DFT results

rhombohedral Pb₅S₄Te (R3̄m), -1% biaxial strain in the (11-20) plane by DFT-HSE06 → relative change in the (112̄0) interplanar spacing 0.754 %
trigonal Ca₃Cd₂Cu₂As₄ (P3̄m1), -0.75% biaxial strain in the (11-20) plane by DFT-r2SCAN → relative change in the (112̄0) interplanar spacing 0.412 %
hexagonal PbTe (lead telluride) (P6₃/mmc), +2.4% biaxial strain in the (11-20) plane by DFT-r2SCAN → relative change in the (112̄0) interplanar spacing -2.349 %
hexagonal MoN (molybdenum mononitride) (P6₃/mmc), -2.4% biaxial strain in the (11-20) plane by DFT-r2SCAN → relative change in the (112̄0) interplanar spacing 1.809 %
rhombohedral LaPdCuZn (R3m), -1.2% biaxial strain in the (11-20) plane by DFT-r2SCAN → relative change in the (112̄0) interplanar spacing 1.135 %
trigonal LaYCu₂S₄ (P3̄m1), +0.75% biaxial strain in the (11-20) plane by DFT-r2SCAN → relative change in the (112̄0) interplanar spacing -0.846 %
hexagonal FeB (iron monoboride) (P6̄m2), +2.25% biaxial strain in the (11-20) plane by DFT-r2SCAN → relative change in the (112̄0) interplanar spacing -1.549 %
4H-SiC (P63mc), -1.5% biaxial strain in the (11-20) plane by DFT-r2SCAN → relative change in the (112̄0) interplanar spacing 0.503 %
hexagonal LaPtSn (P6̄m2), -2.4% biaxial strain in the (11-20) plane by DFT-r2SCAN → relative change in the (112̄0) interplanar spacing 2.788 %
BaSi2 (P6/mmm), -2% biaxial strain in the (11-20) plane by DFT-r2SCAN (remark: doubtful: the k-mesh, or the interpolation on it, may be too coarse) → relative change in the (112̄0) interplanar spacing 2.151 %
rhombohedral La₂CoSn (R3m), +1.6% biaxial strain in the (11-20) plane by DFT-r2SCAN → relative change in the (112̄0) interplanar spacing -1.328 %
Ga2NAs (P3m1), +1.5% biaxial strain in the (11-20) plane by DFT-r2SCAN → relative change in the (112̄0) interplanar spacing -1.260 %
trigonal Rb₂LiAlF₆ (P3̄m1), -2% biaxial strain in the (11-20) plane by DFT-HSE06 → relative change in the (112̄0) interplanar spacing 0.948 %
trigonal KSrRhF₆ (P312), +1% biaxial strain in the (11-20) plane by DFT-r2SCAN → relative change in the (112̄0) interplanar spacing -1.204 %
MgLaNi2P2 (P-3m1), -1.5% biaxial strain in the (11-20) plane by DFT-r2SCAN → relative change in the (112̄0) interplanar spacing 1.062 %
MgTlBiCl6 (P312), -2.4% biaxial strain in the (11-20) plane by DFT-r2SCAN → relative change in the (112̄0) interplanar spacing 2.541 %
trigonal Al₆P₂AsSb₃ (P3m1), +3% biaxial strain in the (11-20) plane by DFT-r2SCAN → relative change in the (112̄0) interplanar spacing -1.542 %
WZ gallium arsenide, -3% biaxial strain in the (11-20) plane by DFT-HSE06 → relative change in the (112̄0) interplanar spacing 1.896 %
trigonal ZnS (zinc sulfide) (P3m1), +1% biaxial strain in the (11-20) plane by DFT-r2SCAN → relative change in the (112̄0) interplanar spacing -0.744 %
trigonal Mg₂Cd₂SSe₃ (P3m1), +1% biaxial strain in the (11-20) plane by DFT-r2SCAN → relative change in the (112̄0) interplanar spacing -1.037 %
hexagonal cadmium selenide, +0.8% biaxial strain in the (11-20) plane by DFT-r2SCAN → relative change in the (112̄0) interplanar spacing -0.884 %
WC-type molybdenum phosphide, -2% biaxial strain in the (11-20) plane by DFT-r2SCAN → relative change in the (112̄0) interplanar spacing 1.682 %
cinnabar-type HgSe (P3221), +3% biaxial strain in the (11-20) plane by r²SCAN+D3(BJ) → relative change in the (112̄0) interplanar spacing -1.650 %
trigonal Pb₅SnS₄Se₂ (P3̄m1), -1.2% biaxial strain in the (11-20) plane by DFT-r2SCAN → relative change in the (112̄0) interplanar spacing 0.928 %